DFT results

With PBEsol, we obtain for CsLi2AsBr6 (space group R-3) a volume of 33.0 Å³/atom.
With WC, we obtain for the Ba-Ag-Zn compound BaAgZn2 (space group Fm-3m) a volume of 23.0 Å³/atom.
With HSE03, we obtain for niobium monoxide (space group Pm-3m) (pressurized to 5 GPa) a density of states within about 0.2 eV of the Fermi level of 0.278 states/eV per atom.
With MACE-MPA-0 (machine-learned potential), we obtain for the Ti-Cu-Al compound Ti4CuAl5 (space group P-6m2) an elastic constant C44 of 78.55 GPa, a Poisson's ratio (Hill average) of 0.302, a longitudinal speed of sound in a polycrystal of 6.496 km/s, a transverse speed of sound in a polycrystal of 3.458 km/s and an elastic Debye temperature of 457.3 K.
Calculations on TiHfCN (space group I-4m2) with HSE06 yield a density of states within about 0.2 eV of the Fermi level of 0.223 states/eV per atom.
With B3LYP, we obtain for GaBr2I (space group C2/m) (pressurized to 1 GPa) a theoretical smallest direct gap of 4.080 eV.
Calculations on double perovskite barium magnesium tungstate with r2SCAN yield a formation energy of -3.05 eV/atom.
Calculations on K2NiF4-type barium orthostannate with GW (G₀W₀@r2SCAN) yield a theoretical band gap of 4.71 eV.
Calculations on Cd2SnSiN4 (space group I-4) (lattice fixed to that of Zn2SnSiN4) with PBEsol yield a mean distance to the nearest neighbour of 1.838 Å and a mean distance from the Cd site to its 4 nearest neighbours of 2.123 Å.
With HISS, we obtain for the magnesium cadmium zinc telluride Mg2CdZn2Te5 (space group R3m) a theoretical band gap of 2.49 eV.
With HISS, we obtain for Na3Ba2CaP2As (space group Amm2) (lattice fixed to that of Na3Ba2CaP2Sb) a theoretical band gap of 2.11 eV.
Calculations on TlSe-type InGaTe2 with vdW-DF3-opt1 yield a volume of 29.1 Å³/atom.